Simulation summary

* 2D heterostructure WSSe/MoSe2: r2SCAN+rVV10 with HSE06 band edges (remark: this method failed a lab check: barrier for holes) valence band offset of MoSe2 with respect to WSSe -0.383 eV
* 2D heterostructure YOBr/WSi2N4: r2SCAN+rVV10 with HSE06 band edges (remark: this method failed a lab check: barrier for holes) valence band offset of WSi2N4 with respect to YOBr 2.38 eV